Calculated properties

Cu7Al (R-3m, rhombohedral)
functional: r2SCAN
lattice constant a: 2.587 Å
lattice constant c: 49.27 Å
density: 8.234 g/cm³
mean distance to the nearest neighbour: 2.532 Å
shortest distance between two atoms: 2.523 Å

Sc3Au2Cu (P4/mmm), (110) surface, 7.0 Å film
functional: r2SCAN+rVV10+SOC
density of states within about 0.2 eV of the Fermi level: 0.806 states/eV per atom